LAK gives monoclinic VSn₂PtS₇Te (No. 8) a total magnetic moment per atom of 0.13 μB/atom.
rSCAN gives orthorhombic KRbMnF₅ (No. 47) a total magnetic moment per atom of 0.50 μB/atom.
GGA-PBEsol gives UAl3 (Pm-3m) (remark: not the ground state) a total magnetic moment per atom of 0.56 μB/atom.
GGA-PBEsol predicts that the (100) surface of Fe2Co5Si (Pbam) (4.8 Å film) has a total magnetic moment per atom of 1.51 μB/atom.
HSE gives orthorhombic Co₂Pt₇ (No. 69) a total magnetic moment per atom of 0.67 μB/atom.
DFT-LDA predicts that the (001) orthorhombic CoPt₂ surface (No. 63) (9.5 Å film) has a total magnetic moment per atom of 0.81 μB/atom.
GGA-PBEsol gives orthorhombic CrNi₅ (No. 38) (remark: doubtful) a total magnetic moment per atom of 0.15 μB/atom.
DFT-LDA gives a two-dimensional (2D) nanosheet of monoclinic MnNi₂S₆ (No. 12) (1 layer) a total magnetic moment per atom of 0.33 μB/atom.
GGA-PBEsol predicts that a film with its surfaces parallel to the (110) planes of Fe₄PtNi (about 8 Å thick (on the ordered crystal's own axes), with Cu for the outermost Fe) has a total magnetic moment per atom of 1.07 μB/atom.
HSE12 predicts that monoclinic FeCoPt₃Ni₄ (No. 8) has a total magnetic moment per atom of 1.18 μB/atom.
r²SCAN gives the (112̄0) trigonal CsMnInCl₆ surface (No. 149) (9.8 Å film) a total magnetic moment per atom of 0.56 μB/atom.
HISS gives the (110) surface of HfIrCoAl (F-43m) (6.5 Å film) a total magnetic moment per atom of 0.27 μB/atom.